Compound & Symmetry & Functional & Strongest infrared line wavenumber [cm⁻¹] & Intensity of the strongest infrared line [km/mol] & Total infrared intensity [km/mol] & Highest longitudinal-optic (LO) polar mode frequency [cm⁻¹] \\
\hline
copper(II) metaarsenite & P4$_2$/mbc, #135 & r2SCAN and HSE06 & 487 & 2365 & 4426 & 777 \\